Computed values

1. cubic FeIr<sub>3</sub> [#221]: DFT-r2SCAN largest atomic magnetic moment 3.21 μ_B, magnetisation μ<sub>0M</sub> 0.00 T, unsigned degree of spin polarisation at E<sub>F</sub> 0.0 %, energy change from FM to the most stable non-FM ordering -53 meV per magnetic atom